DFT results

Q: What does LDA give for SnSi5 [No. 12] (+3% biaxial strain in (100), no Poisson relaxation)?
A: The average of the two in-plane principal stresses (tension taken as positive) is 5.392 GPa.

Task: estimate the PBE result for ordered Mo0.5W0.5O3 [No. 99] (-2.4% (001) biaxial strain).
Answer: average of the two in-plane principal stresses (tension taken as positive) -7.599 GPa

Task: estimate the r2SCAN result for LaYPt4Ga4 [No. 99] (+2% (001) biaxial strain).
Answer: average of the two in-plane principal stresses (tension taken as positive) 0.907 GPa

Task: estimate the PBE result for InGa3B4O12 [No. 155] (-2.4% (0001) biaxial strain).
Answer: average of the two in-plane principal stresses (tension taken as positive) -11.50 GPa

Q: What does PBE give for cubic CsSnI3 [No. 221] (-2.4% (111) biaxial strain)?
A: The average of the two in-plane principal stresses (tension taken as positive) is -0.466 GPa.

Task: estimate the rev-vdW-DF2 result for ordered W0.5Mo0.5Te2 [No. 187] (+3% (0001) biaxial strain).
Answer: average of the two in-plane principal stresses (tension taken as positive) 4.118 GPa

Q: What does PBEsol give for W3MnCo4P4 [Pm] (+0.8% biaxial strain in the (010) plane) (remark: doubtful)?
A: The average of the two in-plane principal stresses (tension taken as positive) is 2.291 GPa.

Task: estimate the LDA result for Mg2TiSn3O10 [No. 8] (+2.25% biaxial strain in (001), no Poisson relaxation).
Answer: average of the two in-plane principal stresses (tension taken as positive) 7.876 GPa

Task: estimate the PBEsol result for ordered Si0.375Ge0.625 [No. 6] (+2% (010) biaxial strain).
Answer: average of the two in-plane principal stresses (tension taken as positive) 3.277 GPa

Task: estimate the PBEsol result for tetragonal SrSnO3 [I4/mcm] (+3% biaxial strain in the (100) plane).
Answer: average of the two in-plane principal stresses (tension taken as positive) 7.529 GPa

Q: What does vdW-DF give for ordered Sn0.2Si0.3Ge0.5 [No. 119] (+1.2% (001) biaxial strain)?
A: The average of the two in-plane principal stresses (tension taken as positive) is 1.115 GPa.

Task: estimate the PBEsol result for In2Ga3AlSb6 [Pmm2] (+2.4% biaxial strain in the (100) plane).
Answer: average of the two in-plane principal stresses (tension taken as positive) 2.153 GPa